Q: What does SCAN give for KBiHf2O6 in Pmm2, orthorhombic (uniaxial [010] strain of +3%, laterally clamped) (remark: doubtful)?
A: The m_h* (harmonic average over directions) is 1.783 m_0.